Relaxed structures from a DFT study of these cases:
- (cyclopentadienyl)tris(dimethylamido)hafnium adsorbed on bare amorphous HfO2
- the reaction HfCp(NMe2)3 → Hf(C5H5)(NMe2)2* + NMe2* (HfCp(NMe2)3 = (cyclopentadienyl)tris(dimethylamido)hafnium) on bare amorphous HfO2

They can include metastable forms and reference structures, such as a clean host or a free molecule. Learned potentials proposed many of the starting structures, and made any amorphous part.

A slab (C11H29Hf29N3O59), relaxed in r2SCAN+rVV10 with the first 49 atoms held:
131
Lattice="11.0452 0 0 -0.3012 10.8186 0 0 0 32.5" pbc="T T F"
H 3.936 6.808 6
O 4.146 7.474 6.655
H 0.503 1.544 7.021
H 2.618 3.776 7.006
O 1.034 0.885 7.479
O 1.971 3.436 7.627
H 6.892 8.544 7.691
O 1.544 9.102 7.87
O 9.528 8.735 8.066
Hf 3.057 7.979 8.209
H 4.377 10.627 8.22
O 2.018 6.307 8.3
O 4.565 9.685 8.312
O 6.901 8.256 8.61
Hf -0.088 9.996 8.558
O 10.165 4.413 8.75
Hf 2.333 1.742 8.914
O 4.261 1.958 8.916
Hf 1.026 4.792 8.981
H 6.879 6.044 8.958
O 9.872 0.572 9.287
O 6.962 5.309 9.578
O 7.57 2.533 9.751
Hf 8.725 8.243 9.782
O 1.72 0.124 9.932
Hf 5.617 9.168 10.042
O 1.548 3.061 10.13
Hf 8.717 4.309 10.109
O 3.958 7.954 10.117
Hf 5.618 2.347 10.356
O 9.403 6.454 10.39
O 10.53 9.066 10.431
O 5.564 0.263 10.567
Hf 8.797 1.012 10.78
O 7.66 9.826 10.836
O 0.983 5.385 10.872
O 5.046 4.194 10.951
O 6.887 7.56 10.973
O 9.74 2.813 11.216
Hf 6.206 5.764 11.69
O 1.466 8.172 11.661
Hf 0.732 10.249 11.7
Hf -0.152 6.857 11.828
Hf 0.517 3.438 11.92
O 7.726 4.499 11.956
O 4.279 2.08 12.061
O 6.846 1.814 12.203
Hf 3.387 7.977 12.179
O 5.192 9.052 12.168
O 9.967 0.197 12.279
O 4.157 6.141 12.325
O 1.014 1.506 12.392
O 10.311 5.046 12.604
O 2.822 10.196 12.567
Hf 5.109 0.305 12.684
Hf 3.962 3.981 12.702
Hf 7.367 8.714 12.746
O 9.404 8.082 12.814
O 1.995 4.176 13.169
O 6.743 6.885 13.419
Hf 7.428 3.093 13.644
O 5.741 4.414 13.617
O 6.666 10.447 13.56
O 0.465 9.937 13.728
O 0.472 6.842 13.937
Hf 10.768 1.054 14.03
O -0.035 3.134 14.227
O 3.048 8.117 14.26
O 8.775 1.672 14.381
O 3.781 2.936 14.455
O 4.448 0.256 14.61
Hf 10.399 5.148 14.592
O 8.411 4.693 14.66
Hf 10.231 8.548 14.762
Hf 2.29 10.118 14.785
O 7.92 8.658 14.923
Hf 1.955 3.318 15.046
O 1.573 1.252 15.155
O 6.314 2.447 15.241
Hf 7.569 6.477 15.186
Hf 7.661 10.784 15.234
O 3.428 5.291 15.407
O 9.685 10.45 15.422
Hf 2.07 6.838 15.48
Hf 5.078 4.102 15.708
O 9.555 6.77 15.657
O 0.947 8.593 15.809
O 0.937 4.992 15.866
H 4.593 7.847 16.127
O 6.312 5.597 16.342
Hf 4.915 0.971 16.518
O 6.686 0.079 16.674
O 3.081 10.325 16.697
O 4.292 2.826 17.007
C 4.389 7.724 17.195
H 0.211 10.574 17.253
N 2.956 7.508 17.465
H 5.014 6.926 17.584
H 4.788 8.671 17.633
H 3.148 5.426 17.946
H 0.119 8.061 18.157
C 0.492 10.246 18.24
C 2.734 6.349 18.368
H 1.659 6.204 18.501
Hf 2.904 9.51 18.607
C 0.447 8.92 18.72
N 4.699 0.493 18.771
H 6.208 10.207 18.93
H 3.283 2.058 19.063
H 1.455 1.306 19.207
H 5.855 8.206 19.192
C 1.315 0.24 19.262
C 5.984 0.197 19.428
H 6.641 1.077 19.393
H 3.175 6.516 19.353
C 4.143 1.616 19.553
H 4.89 2.412 19.653
C 0.936 8.913 20.043
C 5.33 8.001 20.119
H 5.287 6.906 20.238
N 3.994 8.589 20.183
C 1.301 10.24 20.381
H 5.528 10.749 20.479
H 3.866 1.291 20.566
H 1.03 8.04 20.67
H 5.963 8.379 20.934
H 1.71 10.58 21.319
C 3.573 8.341 21.558
H 3.515 7.26 21.771
H 2.612 8.777 21.802
H 4.307 8.754 22.266

A slab (C11H29Hf29N3O59), relaxed in r2SCAN+rVV10 with the first 49 atoms held:
131
Lattice="11.0452 0 0 -0.3012 10.8186 0 0 0 32.5" pbc="T T F"
H 3.936 6.808 6
O 4.146 7.474 6.655
H 0.503 1.544 7.021
H 2.618 3.776 7.006
O 1.034 0.885 7.479
O 1.971 3.436 7.627
H 6.892 8.544 7.691
O 1.544 9.102 7.87
O 9.528 8.735 8.066
Hf 3.057 7.979 8.209
H 4.377 10.627 8.22
O 2.018 6.307 8.3
O 4.565 9.685 8.312
O 6.901 8.256 8.61
Hf -0.088 9.996 8.558
O 10.165 4.413 8.75
Hf 2.333 1.742 8.914
O 4.261 1.958 8.916
Hf 1.026 4.792 8.981
H 6.879 6.044 8.958
O 9.872 0.572 9.287
O 6.962 5.309 9.578
O 7.57 2.533 9.751
Hf 8.725 8.243 9.782
O 1.72 0.124 9.932
Hf 5.617 9.168 10.042
O 1.548 3.061 10.13
Hf 8.717 4.309 10.109
O 3.958 7.954 10.117
Hf 5.618 2.347 10.356
O 9.403 6.454 10.39
O 10.53 9.066 10.431
O 5.564 0.263 10.567
Hf 8.797 1.012 10.78
O 7.66 9.826 10.836
O 0.983 5.385 10.872
O 5.046 4.194 10.951
O 6.887 7.56 10.973
O 9.74 2.813 11.216
Hf 6.206 5.764 11.69
O 1.466 8.172 11.661
Hf 0.732 10.249 11.7
Hf -0.152 6.857 11.828
Hf 0.517 3.438 11.92
O 7.726 4.499 11.956
O 4.279 2.08 12.061
O 6.846 1.814 12.203
Hf 3.387 7.977 12.179
O 5.192 9.052 12.168
O 9.943 0.192 12.287
O 4.148 6.124 12.342
O 0.981 1.509 12.366
O 2.825 10.179 12.518
Hf 5.124 0.289 12.626
O 10.292 5.044 12.601
Hf 3.942 3.945 12.743
Hf 7.372 8.727 12.74
O 9.409 8.084 12.811
O 1.988 4.158 13.219
O 6.743 6.891 13.405
O 6.681 10.461 13.545
Hf 7.433 3.096 13.623
O 5.715 4.41 13.649
O 0.467 9.939 13.724
O 0.478 6.821 13.94
Hf 10.771 1.054 14.015
O -0.038 3.152 14.284
O 3.095 8.112 14.296
O 8.78 1.688 14.38
O 4.48 0.266 14.498
O 3.75 2.912 14.591
Hf 10.346 5.144 14.581
O 8.371 4.711 14.696
Hf 10.237 8.579 14.744
O 7.897 8.679 14.913
Hf 2.332 10.155 14.853
O 1.596 1.222 15.058
O 6.309 2.413 15.155
Hf 1.899 3.275 15.224
Hf 7.524 6.532 15.184
Hf 7.651 10.802 15.234
Hf 2.017 6.851 15.448
O 9.668 10.452 15.417
O 3.286 5.162 15.631
O 9.523 6.804 15.601
Hf 5.077 4.112 15.751
O 0.957 8.608 15.805
O 0.778 5.096 16.017
Hf 4.967 1.005 16.303
O 6.227 5.689 16.328
O 6.679 0.091 16.7
H 11.005 1.397 16.684
H 10.192 2.98 16.694
O 3.141 10.576 16.65
C 10.876 2.329 17.239
O 4.646 2.794 17.155
H 9.012 4.843 17.325
N 1.154 2.949 17.496
H 4.114 7.879 17.524
H 4.164 6.117 17.608
N 2.195 6.971 17.668
H 1.781 0.96 17.891
H 9.939 7.292 17.884
C 3.646 6.993 17.975
H 2.241 9.059 18.053
H 10.395 2.043 18.177
C 9.535 5.14 18.223
H 0.641 8.354 18.188
Hf 1.017 5.065 18.28
C 1.836 1.95 18.352
C 1.691 8.173 18.381
H 2.885 2.188 18.474
H 3.64 4.053 18.468
C 10.014 6.434 18.53
H 3.797 7.064 19.058
H 1.357 1.904 19.34
C 9.822 4.3 19.318
H 9.57 3.258 19.407
C 3.576 4.322 19.524
H 1.853 8.045 19.459
H 4.409 5.003 19.739
C 10.596 6.386 19.82
N 2.294 4.908 19.868
H 3.751 3.394 20.084
C 10.475 5.065 20.3
H 0.012 7.212 20.335
H 10.827 4.687 21.245
C 2.332 5.312 21.258
H 1.473 5.915 21.539
H 3.232 5.912 21.453
H 2.381 4.441 21.929

A slab (C11H29Hf29N3O59), relaxed in r2SCAN+rVV10 with the first 49 atoms held:
131
Lattice="11.0452 0 0 -0.3012 10.8186 0 0 0 32.5" pbc="T T F"
H 3.936 6.808 6
O 4.146 7.474 6.655
H 0.503 1.544 7.021
H 2.618 3.776 7.006
O 1.034 0.885 7.479
O 1.971 3.436 7.627
H 6.892 8.544 7.691
O 1.544 9.102 7.87
O 9.528 8.735 8.066
Hf 3.057 7.979 8.209
H 4.377 10.627 8.22
O 2.018 6.307 8.3
O 4.565 9.685 8.312
O 6.901 8.256 8.61
Hf -0.088 9.996 8.558
O 10.165 4.413 8.75
Hf 2.333 1.742 8.914
O 4.261 1.958 8.916
Hf 1.026 4.792 8.981
H 6.879 6.044 8.958
O 9.872 0.572 9.287
O 6.962 5.309 9.578
O 7.57 2.533 9.751
Hf 8.725 8.243 9.782
O 1.72 0.124 9.932
Hf 5.617 9.168 10.042
O 1.548 3.061 10.13
Hf 8.717 4.309 10.109
O 3.958 7.954 10.117
Hf 5.618 2.347 10.356
O 9.403 6.454 10.39
O 10.53 9.066 10.431
O 5.564 0.263 10.567
Hf 8.797 1.012 10.78
O 7.66 9.826 10.836
O 0.983 5.385 10.872
O 5.046 4.194 10.951
O 6.887 7.56 10.973
O 9.74 2.813 11.216
Hf 6.206 5.764 11.69
O 1.466 8.172 11.661
Hf 0.732 10.249 11.7
Hf -0.152 6.857 11.828
Hf 0.517 3.438 11.92
O 7.726 4.499 11.956
O 4.279 2.08 12.061
O 6.846 1.814 12.203
Hf 3.387 7.977 12.179
O 5.192 9.052 12.168
O 9.951 0.19 12.287
O 4.155 6.141 12.319
O 1.003 1.497 12.383
O 10.309 5.051 12.605
O 2.82 10.196 12.563
Hf 5.104 0.299 12.676
Hf 3.962 3.981 12.704
Hf 7.375 8.721 12.742
O 9.419 8.079 12.832
O 1.995 4.159 13.163
O 6.754 6.893 13.409
Hf 7.413 3.099 13.65
O 5.74 4.427 13.614
O 6.665 10.443 13.565
O 0.468 9.937 13.729
O 0.497 6.824 13.945
Hf 10.754 1.046 14.026
O -0.048 3.119 14.202
O 3.056 8.124 14.272
O 8.753 1.667 14.396
O 3.791 2.937 14.458
O 4.457 0.265 14.596
Hf 10.387 5.125 14.589
O 8.403 4.69 14.667
Hf 10.25 8.562 14.78
Hf 2.3 10.116 14.804
O 7.927 8.66 14.931
Hf 1.954 3.285 15.038
O 1.568 1.247 15.14
Hf 7.583 6.503 15.173
Hf 7.655 10.773 15.245
O 6.29 2.494 15.268
O 3.42 5.321 15.323
Hf 2.04 6.78 15.424
O 9.682 10.45 15.429
O 9.576 6.77 15.647
Hf 5.057 4.182 15.715
O 0.931 4.941 15.842
O 0.98 8.622 15.814
O 6.304 5.666 16.322
Hf 4.932 1.074 16.457
O 6.674 0.116 16.679
O 3.095 10.433 16.717
H 4.239 8.224 16.785
O 4.246 2.906 16.986
C 3.829 7.653 17.618
H 1.552 7.875 17.654
H 1.307 0.855 17.751
C 2.422 7.232 17.78
H 10.633 10.647 17.836
C 0.703 0.258 18.436
C 4.597 6.741 18.366
H 5.674 6.713 18.376
N 4.724 0.704 18.741
C 2.438 6.146 18.685
Hf 3.157 9.719 18.7
H 2.899 1.789 18.933
C 3.754 5.84 19.021
H 1.549 5.666 19.073
H 10.648 8.649 19.126
N 1.195 10.031 19.053
H 6.342 10.7 19.076
H 0.258 0.924 19.19
H 6.528 1.618 19.372
C 3.852 1.662 19.448
C 5.996 0.661 19.471
H 4.318 2.651 19.48
H 4.073 5.046 19.681
C 0.358 9.103 19.788
H 5.728 8.539 20.031
H 0.952 8.297 20.221
H 5.823 0.481 20.538
H 3.662 1.327 20.478
N 3.785 9.144 20.585
H -0.181 9.602 20.605
C 5.079 8.577 20.907
H 4.984 7.549 21.288
H 2.074 9.821 21.614
H 5.596 9.168 21.679
C 3.023 9.322 21.808
H 2.812 8.359 22.3
H 3.58 9.935 22.533

A slab (C11H29Hf29N3O59), relaxed in r2SCAN+rVV10 with the first 49 atoms held:
131
Lattice="11.0452 0 0 -0.3012 10.8186 0 0 0 32.5" pbc="T T F"
H 3.936 6.808 6
O 4.146 7.474 6.655
H 0.503 1.544 7.021
H 2.618 3.776 7.006
O 1.034 0.885 7.479
O 1.971 3.436 7.627
H 6.892 8.544 7.691
O 1.544 9.102 7.87
O 9.528 8.735 8.066
Hf 3.057 7.979 8.209
H 4.377 10.627 8.22
O 2.018 6.307 8.3
O 4.565 9.685 8.312
O 6.901 8.256 8.61
Hf -0.088 9.996 8.558
O 10.165 4.413 8.75
Hf 2.333 1.742 8.914
O 4.261 1.958 8.916
Hf 1.026 4.792 8.981
H 6.879 6.044 8.958
O 9.872 0.572 9.287
O 6.962 5.309 9.578
O 7.57 2.533 9.751
Hf 8.725 8.243 9.782
O 1.72 0.124 9.932
Hf 5.617 9.168 10.042
O 1.548 3.061 10.13
Hf 8.717 4.309 10.109
O 3.958 7.954 10.117
Hf 5.618 2.347 10.356
O 9.403 6.454 10.39
O 10.53 9.066 10.431
O 5.564 0.263 10.567
Hf 8.797 1.012 10.78
O 7.66 9.826 10.836
O 0.983 5.385 10.872
O 5.046 4.194 10.951
O 6.887 7.56 10.973
O 9.74 2.813 11.216
Hf 6.206 5.764 11.69
O 1.466 8.172 11.661
Hf 0.732 10.249 11.7
Hf -0.152 6.857 11.828
Hf 0.517 3.438 11.92
O 7.726 4.499 11.956
O 4.279 2.08 12.061
O 6.846 1.814 12.203
Hf 3.387 7.977 12.179
O 5.192 9.052 12.168
O 9.964 0.195 12.273
O 0.998 1.514 12.373
O 4.166 6.124 12.377
O 2.827 10.179 12.523
Hf 5.145 0.3 12.625
O 10.301 5.042 12.601
Hf 7.356 8.716 12.743
Hf 3.958 3.941 12.758
O 9.375 8.097 12.761
O 2.011 4.181 13.222
O 6.72 6.878 13.416
O 6.67 10.462 13.543
Hf 7.425 3.082 13.633
O 5.722 4.361 13.724
O 0.456 9.914 13.727
O 0.404 6.895 13.924
Hf 10.782 1.061 14.016
O 8.808 1.703 14.336
O -0.034 3.153 14.306
O 3.02 8.114 14.276
O 4.438 0.326 14.483
O 3.759 2.986 14.621
Hf 10.36 5.144 14.577
O 8.375 4.672 14.692
Hf 10.139 8.574 14.705
Hf 2.325 10.199 14.796
O 7.914 8.684 14.871
O 1.593 1.206 15.071
Hf 7.967 0.013 15.213
O 6.358 2.225 15.162
Hf 7.49 6.439 15.185
Hf 1.891 3.272 15.281
O 9.662 10.475 15.404
Hf 1.889 7.002 15.516
O 9.468 6.785 15.564
Hf 5.099 3.893 15.902
O 0.898 5.173 15.87
O 0.844 8.599 15.88
Hf 5.048 0.778 16.348
O 6.217 5.553 16.34
H 4.157 7.03 16.296
O 3.248 4.697 16.404
O 3.173 10.401 16.611
O 6.437 10.674 16.717
H 10.37 2.034 16.9
H 10.305 3.806 17.065
O 4.84 2.5 17.267
C 3.878 7.384 17.304
H 4.036 8.463 17.324
N 1.183 2.936 17.407
H 10.741 6.7 17.426
H 1.143 0.817 17.515
C 10.759 2.897 17.462
N 2.466 7.069 17.632
H 2.688 1.537 17.929
H 9.445 5.622 17.943
H 4.6 6.879 17.945
C 1.616 1.666 18.017
H 2.085 9.094 18.114
Hf 2.081 4.901 18.235
C 10.307 6.217 18.293
H 10.408 2.793 18.496
C 1.938 8.103 18.547
H 0.88 7.947 18.721
H 5.236 4.73 18.788
H 9.889 7.011 18.934
N 0.216 5.413 19.017
H 1.342 1.629 19.08
H 3.876 2.501 19.284
C 4.337 4.654 19.382
H 2.448 8.062 19.515
C 3.613 3.475 19.648
H 9.626 4.543 20.021
C 3.685 5.72 20.041
H 3.996 6.752 20.037
C 10.598 5.008 20.246
C 2.511 3.813 20.463
C 2.561 5.203 20.713
H 1.781 3.115 20.842
H 0.126 4.291 20.823
H 10.385 5.876 20.889
H 1.854 5.78 21.287

A slab (C11H29Hf29N3O59), relaxed in r2SCAN+rVV10 with the first 49 atoms held:
131
Lattice="11.0452 0 0 -0.3012 10.8186 0 0 0 32.5" pbc="T T F"
H 3.936 6.808 6
O 4.146 7.474 6.655
H 0.503 1.544 7.021
H 2.618 3.776 7.006
O 1.034 0.885 7.479
O 1.971 3.436 7.627
H 6.892 8.544 7.691
O 1.544 9.102 7.87
O 9.528 8.735 8.066
Hf 3.057 7.979 8.209
H 4.377 10.627 8.22
O 2.018 6.307 8.3
O 4.565 9.685 8.312
O 6.901 8.256 8.61
Hf -0.088 9.996 8.558
O 10.165 4.413 8.75
Hf 2.333 1.742 8.914
O 4.261 1.958 8.916
Hf 1.026 4.792 8.981
H 6.879 6.044 8.958
O 9.872 0.572 9.287
O 6.962 5.309 9.578
O 7.57 2.533 9.751
Hf 8.725 8.243 9.782
O 1.72 0.124 9.932
Hf 5.617 9.168 10.042
O 1.548 3.061 10.13
Hf 8.717 4.309 10.109
O 3.958 7.954 10.117
Hf 5.618 2.347 10.356
O 9.403 6.454 10.39
O 10.53 9.066 10.431
O 5.564 0.263 10.567
Hf 8.797 1.012 10.78
O 7.66 9.826 10.836
O 0.983 5.385 10.872
O 5.046 4.194 10.951
O 6.887 7.56 10.973
O 9.74 2.813 11.216
Hf 6.206 5.764 11.69
O 1.466 8.172 11.661
Hf 0.732 10.249 11.7
Hf -0.152 6.857 11.828
Hf 0.517 3.438 11.92
O 7.726 4.499 11.956
O 4.279 2.08 12.061
O 6.846 1.814 12.203
Hf 3.387 7.977 12.179
O 5.192 9.052 12.168
O 9.953 0.189 12.285
O 4.154 6.14 12.32
O 1.005 1.497 12.38
O 10.308 5.053 12.603
O 2.822 10.196 12.566
Hf 5.108 0.299 12.678
Hf 3.967 3.978 12.707
Hf 7.376 8.72 12.741
O 9.421 8.079 12.833
O 1.999 4.16 13.161
O 6.754 6.892 13.409
O 5.74 4.427 13.618
O 6.669 10.444 13.561
Hf 7.414 3.098 13.651
O 0.469 9.936 13.728
O 0.496 6.824 13.948
Hf 10.757 1.047 14.023
O -0.051 3.121 14.192
O 3.054 8.12 14.272
O 8.758 1.668 14.393
O 3.79 2.941 14.473
O 4.465 0.264 14.598
Hf 10.38 5.127 14.588
O 8.398 4.692 14.671
Hf 10.253 8.562 14.78
Hf 2.302 10.12 14.799
O 7.929 8.66 14.928
Hf 1.945 3.292 15.031
O 1.567 1.25 15.132
Hf 7.578 6.505 15.175
Hf 7.66 10.774 15.239
O 6.294 2.49 15.262
O 3.408 5.31 15.355
Hf 2.032 6.779 15.432
O 9.686 10.45 15.43
O 9.574 6.772 15.648
Hf 5.057 4.172 15.726
O 0.918 4.937 15.841
O 0.988 8.626 15.815
O 6.297 5.67 16.323
Hf 4.942 1.06 16.469
O 6.688 0.113 16.676
O 3.09 10.444 16.713
H 4.071 8.231 16.779
O 4.293 2.89 17.02
C 3.693 7.649 17.619
H 11.011 0.11 17.718
H 1.411 7.806 17.698
H 1.435 1.068 17.813
C 2.301 7.196 17.823
C 4.505 6.745 18.335
H 5.582 6.735 18.303
C 0.749 0.459 18.405
C 2.369 6.104 18.713
Hf 3.089 9.733 18.698
N 4.753 0.64 18.762
H 3.059 1.899 19.049
C 3.702 5.822 19.006
H 10.504 8.89 18.981
N 1.143 10.16 19.012
H 6.254 10.385 19.032
H 1.503 5.601 19.122
H 0.28 1.099 19.167
H 6.686 1.293 19.351
C 6.028 0.419 19.457
C 4.009 1.659 19.526
H 4.578 2.594 19.574
H 4.056 5.025 19.643
C 0.219 9.268 19.683
H 0.741 8.41 20.111
H 5.531 8.346 20.174
H 5.859 0.244 20.524
H 10.732 9.777 20.499
H 3.821 1.311 20.552
N 3.614 9.115 20.605
C 4.839 8.453 21.01
H 4.639 7.444 21.399
H 1.905 9.922 21.542
H 5.354 9.015 21.804
C 2.802 9.355 21.786
H 2.496 8.413 22.267
H 3.364 9.928 22.539

A slab (C11H29Hf29N3O59), relaxed in r2SCAN+rVV10 with the first 49 atoms held:
131
Lattice="11.0452 0 0 -0.3012 10.8186 0 0 0 32.5" pbc="T T F"
H 3.936 6.808 6
O 4.146 7.474 6.655
H 0.503 1.544 7.021
H 2.618 3.776 7.006
O 1.034 0.885 7.479
O 1.971 3.436 7.627
H 6.892 8.544 7.691
O 1.544 9.102 7.87
O 9.528 8.735 8.066
Hf 3.057 7.979 8.209
H 4.377 10.627 8.22
O 2.018 6.307 8.3
O 4.565 9.685 8.312
O 6.901 8.256 8.61
Hf -0.088 9.996 8.558
O 10.165 4.413 8.75
Hf 2.333 1.742 8.914
O 4.261 1.958 8.916
Hf 1.026 4.792 8.981
H 6.879 6.044 8.958
O 9.872 0.572 9.287
O 6.962 5.309 9.578
O 7.57 2.533 9.751
Hf 8.725 8.243 9.782
O 1.72 0.124 9.932
Hf 5.617 9.168 10.042
O 1.548 3.061 10.13
Hf 8.717 4.309 10.109
O 3.958 7.954 10.117
Hf 5.618 2.347 10.356
O 9.403 6.454 10.39
O 10.53 9.066 10.431
O 5.564 0.263 10.567
Hf 8.797 1.012 10.78
O 7.66 9.826 10.836
O 0.983 5.385 10.872
O 5.046 4.194 10.951
O 6.887 7.56 10.973
O 9.74 2.813 11.216
Hf 6.206 5.764 11.69
O 1.466 8.172 11.661
Hf 0.732 10.249 11.7
Hf -0.152 6.857 11.828
Hf 0.517 3.438 11.92
O 7.726 4.499 11.956
O 4.279 2.08 12.061
O 6.846 1.814 12.203
Hf 3.387 7.977 12.179
O 5.192 9.052 12.168
O 9.906 0.166 12.318
O 4.131 6.135 12.326
O 0.945 1.483 12.38
O 2.818 10.214 12.508
Hf 5.108 0.292 12.625
O 10.311 5.027 12.611
Hf 3.903 3.988 12.719
Hf 7.385 8.723 12.735
O 9.419 8.059 12.846
O 1.94 4.126 13.215
O 6.752 6.903 13.401
O 6.658 10.416 13.591
Hf 7.339 3.1 13.706
O 5.714 4.45 13.662
O 0.47 9.875 13.751
O 0.508 6.824 13.871
Hf 10.726 1.021 14.031
O 3.07 8.182 14.224
O 8.686 1.635 14.44
O -0.074 3.061 14.374
O 4.465 0.34 14.515
O 3.77 3.047 14.489
Hf 10.419 5.054 14.582
O 8.419 4.641 14.661
Hf 10.256 8.545 14.794
Hf 2.36 10.141 14.822
O 7.972 8.631 14.94
O 1.583 1.163 15.052
Hf 7.62 6.477 15.135
Hf 1.955 3.148 15.286
Hf 1.99 6.821 15.253
Hf 7.655 10.722 15.27
O 6.219 2.59 15.413
O 3.548 5.565 15.372
O 9.699 10.431 15.467
O 9.612 6.719 15.616
Hf 4.986 4.304 15.795
O 1.019 5.023 15.785
O 1.01 8.468 15.917
O 6.352 5.704 16.325
Hf 4.892 1.015 16.381
O 3.14 10.491 16.635
O 6.631 0.08 16.671
O 3.753 2.824 16.794
H 0.349 0.932 17.16
H 10.33 3.266 17.169
H 3.58 6.815 17.625
H 1.984 0.762 17.727
N 1.293 2.791 17.656
H 2.304 5.58 17.819
C 1.066 1.344 17.877
C 0.036 3.487 17.945
H 0.174 4.566 17.971
C 3.237 5.972 18.248
H 6.291 2.87 18.281
N 4.266 4.933 18.325
H 5.875 6.28 18.447
N 4.78 1.427 18.704
Hf 3.243 3.062 18.745
H 6.888 1.306 18.813
H 0.67 1.148 18.881
H 10.638 3.164 18.894
C 6.092 2.041 18.972
C 5.403 5.502 19.05
H 5.175 10.303 19.125
H 3 6.387 19.238
H 3.428 10.508 19.248
H 6.159 4.747 19.259
C 4.686 0.172 19.451
H 6.184 2.429 19.996
H 5.098 5.953 20.003
H 0.533 2.459 20.448
H 4.799 0.323 20.533
H 1.321 5.017 20.476
C 1.526 2.811 20.664
C 1.942 4.158 20.685
H 2.62 0.922 21.049
C 2.627 1.998 20.986
C 3.302 4.179 21.068
C 3.731 2.85 21.24
H 3.905 5.06 21.207
H 4.718 2.535 21.543

A slab (C11H29Hf29N3O59), relaxed in r2SCAN+rVV10 with the first 49 atoms held:
131
Lattice="11.0452 0 0 -0.3012 10.8186 0 0 0 32.5" pbc="T T F"
H 3.936 6.808 6
O 4.146 7.474 6.655
H 0.503 1.544 7.021
H 2.618 3.776 7.006
O 1.034 0.885 7.479
O 1.971 3.436 7.627
H 6.892 8.544 7.691
O 1.544 9.102 7.87
O 9.528 8.735 8.066
Hf 3.057 7.979 8.209
H 4.377 10.627 8.22
O 2.018 6.307 8.3
O 4.565 9.685 8.312
O 6.901 8.256 8.61
Hf -0.088 9.996 8.558
O 10.165 4.413 8.75
Hf 2.333 1.742 8.914
O 4.261 1.958 8.916
Hf 1.026 4.792 8.981
H 6.879 6.044 8.958
O 9.872 0.572 9.287
O 6.962 5.309 9.578
O 7.57 2.533 9.751
Hf 8.725 8.243 9.782
O 1.72 0.124 9.932
Hf 5.617 9.168 10.042
O 1.548 3.061 10.13
Hf 8.717 4.309 10.109
O 3.958 7.954 10.117
Hf 5.618 2.347 10.356
O 9.403 6.454 10.39
O 10.53 9.066 10.431
O 5.564 0.263 10.567
Hf 8.797 1.012 10.78
O 7.66 9.826 10.836
O 0.983 5.385 10.872
O 5.046 4.194 10.951
O 6.887 7.56 10.973
O 9.74 2.813 11.216
Hf 6.206 5.764 11.69
O 1.466 8.172 11.661
Hf 0.732 10.249 11.7
Hf -0.152 6.857 11.828
Hf 0.517 3.438 11.92
O 7.726 4.499 11.956
O 4.279 2.08 12.061
O 6.846 1.814 12.203
Hf 3.387 7.977 12.179
O 5.192 9.052 12.168
O 9.907 0.176 12.302
O 4.158 6.153 12.315
O 0.971 1.467 12.369
O 2.807 10.198 12.546
O 10.315 5.062 12.614
Hf 5.134 0.326 12.654
Hf 3.932 4.018 12.687
Hf 7.367 8.723 12.748
O 9.408 8.075 12.849
O 1.977 4.141 13.171
O 6.756 6.901 13.405
Hf 7.371 3.111 13.643
O 5.745 4.466 13.645
O 6.643 10.433 13.594
O 0.436 9.854 13.725
Hf 10.702 1.033 14.018
O 0.46 6.857 14.003
O 10.942 3.077 14.203
O 3.011 8.128 14.264
O 8.69 1.649 14.447
O 3.831 3.011 14.382
O 4.413 0.321 14.542
Hf 10.396 5.074 14.595
O 8.396 4.654 14.703
Hf 2.302 10.104 14.703
Hf 10.191 8.534 14.779
O 7.93 8.644 14.94
O 1.515 1.143 15.079
O 6.158 2.401 15.122
Hf 2.021 3.132 15.147
Hf 7.546 6.458 15.178
Hf 7.6 10.768 15.287
O 3.515 5.449 15.444
O 9.648 10.43 15.441
Hf 2.027 6.716 15.462
O 9.552 6.746 15.667
Hf 5.01 4.133 15.8
O 0.972 4.876 15.793
O 1.074 8.712 15.986
Hf 4.861 1.167 16.344
O 6.232 5.69 16.326
O 6.553 0.138 16.678
O 3.39 2.746 16.657
O 3.102 10.431 16.667
H 7.718 2.865 16.862
H 4.575 8.204 17.089
H 10.896 0.095 17.399
N 5.741 2.943 17.605
N 1.982 6.91 17.681
H -0.146 7.119 17.672
C 7.191 3.002 17.806
Hf 2.122 9.216 17.938
H 3.925 6.128 18.021
H 5.708 9.157 18.034
H 0.436 5.5 18.053
C 4.923 8.396 18.115
H 7.488 3.976 18.22
H 2.611 4.963 18.216
C 0.634 6.568 18.195
H 1.96 1.497 18.277
C 0.128 10.701 18.286
C 2.908 6.006 18.383
H 7.526 2.221 18.502
H 5.378 7.463 18.473
C 1.537 0.622 18.752
H 4.026 3.127 18.821
C 5.11 3.182 18.907
N 3.841 8.841 18.984
H 10.225 8.839 19.054
C -0.044 9.583 19.136
H 5.379 4.171 19.308
H 0.564 6.783 19.268
H 2.9 6.199 19.463
H 5.446 2.442 19.65
C 1.761 10.775 19.88
C 0.972 9.62 20.121
C 4.305 8.878 20.349
H 2.926 0.268 20.445
H 5.135 9.591 20.478
H 4.685 7.894 20.663
H 1.113 8.907 20.919
H 3.509 9.157 21.036
